DFT results

TiNb₄AlC₂ (P6̄m2) by PET-OMAD-S (machine-learned potential) → ΔE_f -0.47 eV per atom
ordered Na₀.₂₅Li₀.₇₅H₂OCl (C2/m) by DFT-r2SCAN → ΔE_f -1.47 eV per atom
Al₆As₂PSb₃ (Pmm2) by DFT-PBE → ΔE_f -0.32 eV per atom
Ba₂TiRuO₆ (P4/mmm) by MACE-MPA-0 (machine-learned potential) → ΔE_f -2.56 eV per atom
NbSnSe₄ (P2/m) by PBE+D3(BJ) → ΔE_f -0.53 eV per atom
HfMoSi (Pnma) by PET-OMat-S (machine-learned potential) → ΔE_f -0.70 eV per atom
monoclinic Na₂CO₃ by PBE+D4 → ΔE_f -1.76 eV per atom; vs lab value: formation enthalpy = -1130.7 kJ/mol (298.15 K)
MnBiFe₂O₆ (R3) by DFT-PBEsol (remark: not the ground state) → ΔE_f -1.22 eV per atom
IrPtAu₂ (P6̄m2) by DFT (LDA) → ΔE_f 0.26 eV per atom
ordered K₀.₅Na₁.₅Te (P4̄m2) by DFT-PBE → ΔE_f -0.93 eV per atom
ordered Bi₂Se₁.₅S₁.₅ (P2/m) by SevenNet-l3i5+D3(BJ) (machine-learned potential) → ΔE_f -0.43 eV per atom
Ta₆NbC₇ (R3̄m) by revTPSS (remark: doubtful: it includes the strain energy of another functional's geometry) → ΔE_f -0.72 eV per atom
spinel Lu₂MgS₄ by DFT-PBEsol → ΔE_f -1.93 eV per atom
HfSnGe₂O₈ (P1̄) by SCAN (remark: doubtful: it includes the strain energy of another functional's geometry) → ΔE_f -2.33 eV per atom
PbSc2SnO6 (R3) by DFT (LDA) (remark: doubtful: it includes the strain energy of another functional's geometry) → ΔE_f -2.78 eV per atom
In₃AlGa₂Se₆, two-dimensional (2D) nanosheet by PBE+rVV10L (remark: doubtful: it includes the strain energy of another functional's geometry) → ΔE_f -0.49 eV per atom
ordered In₀.₅Ga₀.₅Sb₀.₅P₀.₅ (I2₁2₁2₁) by SCAN (remark: doubtful: it includes the strain energy of another functional's geometry) → ΔE_f -0.23 eV per atom
monoclinic CoSb₂ (P2₁/c) by DFT-PBEsol → ΔE_f -0.23 eV per atom; vs lab value: formation enthalpy = -54 kJ/mol (298 K)
Co₄Pd (Immm) by PW91 (remark: doubtful: it includes the strain energy of another functional's geometry) → ΔE_f 0.05 eV per atom
TaNbO2S2 (Cm) by DFT-PBE (remark: doubtful: it includes the strain energy of another functional's geometry) → ΔE_f -1.67 eV per atom
Ba₂ZrSnO₆ (P4/mmm) by DFT-r2SCAN (remark: doubtful: it includes the strain energy of another functional's geometry) → ΔE_f -3.09 eV per atom
Ga₂ScN₃ (Cm) by MACE-MPA-0 (machine-learned potential) → ΔE_f -0.87 eV per atom
rock-salt KI by DFT-PBEsol → ΔE_f -1.64 eV per atom; vs lab value: formation enthalpy = -78.3 kcal/mol (NaCl type, 298 K)
ordered In₀.₇₅Ga₀.₂₅Bi (I4̄2m) by DFT-PBEsol → ΔE_f 0.01 eV per atom
NaLiCO₃ (C2/m) by MACE-MPA-0+D3(BJ) (machine-learned potential) → ΔE_f -1.92 eV per atom
MgCdZn₄O₆ (Cm) by SevenNet-l3i5 (machine-learned potential) → ΔE_f -1.55 eV per atom
ordered Mg₀.₅Cd₀.₅Sn₀.₅Ge₀.₅O₃ (R3) by DFT-PBE (remark: doubtful: it includes the strain energy of another functional's geometry) → ΔE_f -1.67 eV per atom
chalcopyrite AgInTe₂ by PET-MAD-S 1.6 (machine-learned potential) → ΔE_f -0.38 eV per atom; vs lab value: formation enthalpy = -123 kJ/mol
α-quartz GeO₂ (P3₂21) by DFT-PBE → ΔE_f -1.48 eV per atom; vs lab value: formation enthalpy = -131.7 kcal/mol (quartz type)
CdHgZnTe₃ (Imm2) by DFT-PBEsol → ΔE_f -0.31 eV per atom
ZnGa₂O₄ spinel by r²SCAN+D3(BJ) → ΔE_f -2.04 eV per atom
YSc₃Al₂N₆ (Pmm2) by DFT-PBEsol → ΔE_f -1.66 eV per atom